* Zr2V3Si4 (space group P2_1/c, No. 14), face: (1 0 0): r2SCAN share of the equilibrium shape on {100} 14 %